Simulation summary

Task: estimate the MS0 result for K4TlInCl6 in C2/m.
Answer: average volume per atom 32.1 Å³/atom